At the r2SCAN+rVV10 level, GeBi2Te4 (R-3m, No. 166) (+0.75% uniaxial strain along [1-100]) shows a lowest optical phonon frequency at Γ (imaginary shown as negative) of 18.13 cm^-1.

According to GGA-PBEsol, Sc2HfN (Immm, No. 71) (-1.2% biaxial strain in the (001) plane) has a lowest optical phonon frequency at Γ (imaginary shown as negative) of 158.8 cm^-1.

According to r²SCAN, KScS2 (R-3m) has a lowest optical phonon frequency at Γ (imaginary shown as negative) of 118.5 cm^-1, a mean clamped-ion dielectric constant of 5.111, a zero-frequency electronic refractive index (directional average) of 2.261 and a refractive index difference n_e − n_o of -0.367.

According to optB88-vdW, MnCo (Pmma, No. 51) has a lowest optical phonon frequency at Γ (imaginary shown as negative) of 137.8 cm^-1.

According to r²SCAN, Cd3ZnS3Se (R3m, No. 160) has a lowest optical phonon frequency at Γ (imaginary shown as negative) of 50.65 cm^-1, a direction-averaged lattice contribution to the thermal conductivity at 300 K of 8.242 W/(m K), a lattice thermal conductivity perpendicular to the c axis at 300 K of 8.006 W/(m K), a lattice thermal conductivity parallel to c (300 K) of 8.713 W/(m K) and a mean κ_lat of the monoisotopic crystal at T = 300 K of 8.442 W/(m K).

At the GGA-PBEsol level, BaCaMg2 (P4/mmm, No. 123) (on the lattice of BaSrMg2) shows a lowest optical phonon frequency at Γ (imaginary shown as negative) of 34.96 cm^-1.

According to GGA-PBEsol, Mo2BSi (P63/mmc, No. 194) has a lowest optical phonon frequency at Γ (imaginary shown as negative) of 126.5 cm^-1, a 300 K lattice-scattering resistivity in the basal plane of 31.82 μΩ cm, a phonon-induced electrical resistivity in the c direction at 300 K of 27.43 μΩ cm, a λ_ep of 0.691 and a mean free path l_e of conduction electrons at 300 K of 4.412 nm.

At the r²SCAN level, Ga2Al2N3P (Cmm2, No. 35) (+1% biaxial strain in the (001) plane) shows a lowest optical phonon frequency at Γ (imaginary shown as negative) of 159.5 cm^-1.

At the r2SCAN+D3(BJ) level, HgNO2 (P21/c, No. 14) (at 3 GPa) shows a lowest optical phonon frequency at Γ (imaginary shown as negative) of 27.63 cm^-1.

At the r²SCAN level, NaCaLaF6 (P3, No. 143) (-3% biaxial strain in the (0001) plane) shows a lowest optical phonon frequency at Γ (imaginary shown as negative) of 106.2 cm^-1, a mean clamped-ion dielectric constant of 2.390, a zero-frequency electronic refractive index (directional average) of 1.546 and a refractive index difference n_e − n_o of 0.023.

At the GGA-PBEsol level, Rb2Na2HgP2 (R-3m, No. 166) shows a lowest optical phonon frequency at Γ (imaginary shown as negative) of 37.57 cm^-1.

According to r²SCAN, Sn2GeSi5 (P-42m, No. 111) has a lowest optical phonon frequency at Γ (imaginary shown as negative) of 78.03 cm^-1.